Simulation summary

Sn2P2S6 (tin hypothiodiphosphate) (#7), (011) face, terminated by half a layer of Sn over S by r2SCAN meta-GGA => mean surface energy 0.12 J/m², mean tensile surface stress averaged over directions 0.1 N/m